r2SCAN+rVV10 predicts that a chlorine interstitial defect (Cl(i)) in monoclinic As2Se3 has a distance from the Cl atom to its nearest neighbour, As (charge +1) of 2.15 Å and a distance from the Cl atom to its nearest neighbour, As (charge -1) of 2.49 Å.
r2SCAN+rVV10 predicts that a chlorine interstitial defect (Cl(i)) in GeAsSe in Pnna has a distance from the Cl atom to its nearest neighbour, As (charge +1) of 2.14 Å and a distance from the Cl atom to its nearest neighbour, Ge (charge -1) of 2.80 Å.